[PBEsol ΔSCF on r2SCAN geometries] TiN(001)/amorphous HfO2/TiN(001) with an excess of 5.2 O atoms nm⁻², Hf atom (bonded to 5 O at 1.89 to 2.12 Å; 3.5 Å from the defect's centre; 3.4 Å into the amorphous HfO2 from the electrode's outer plane) at La on Hf's site (2.9 Å into the amorphous HfO2 from the electrode's outer plane) in a stack (remark: atoms' shifts narrowly missed their lab check; one small model of the interface; the stack has a lower, rebuilt form; includes a wider rearrangement of the stack; atoms move off their sites; the oxide's binding energies are probably too high): Fermi-referenced Hf 4f binding energy of the solid minus the vacuum-referenced value for HfF4 gas = -9.50 eV